Calculations on t-phase HfO2 (P42/nmc) with 6.25% Ba (cation-site basis) and 3.12% compensating O vacancies (O-site basis) (clamped to the polar phase's (001) plane at -2% biaxial strain, in its own lowest orientation, one quasi-random Hf30Ba2O62 cell) with DFT (LDA) (remark: the same calculation in r2SCAN+rVV10 missed its lab check; the tetragonal cell is distorted, and is tetragonal only on average) yield an orientationally averaged static dielectric constant, clamped cell of 25.6, an out-of-plane static dielectric constant at fixed strain, with the fourfold axis along the film normal of 23.0, a lowest principal static dielectric constant at constant strain of 21.9, an intermediate principal static κ at fixed strain of 26.4 and an ε_max^S (static, largest principal value) of 28.6.